Simulation summary

cubic perovskite AlLaO3
functional: TASK
remark: doubtful
hole mass (harmonic mean over directions): 0.908 m_e

Pd2Lu2Li2SiGe [#160], superlattice, 1/1 stacking
functional: LDA (VWN)
hole mass (harmonic mean over directions): 0.236 m_e

Bi2Ga2SeS [#8], superlattice, 1/1 stacking
functional: MS0
hole mass (harmonic mean over directions): 0.182 m_e

SnMgSeTe [P63mc]
functional: PBEsol
hole mass (harmonic mean over directions): 0.482 m_e